## Gd2O3 (gadolinium(III) oxide) in P6/mmm, hexagonal
DFT-PBEsol results
formation energy per atom: -3.4 eV/atom
measured: Gd2O3 (body-centred cubic, Ia-3): formation enthalpy = -433.9 kcal/mol (298.15 K)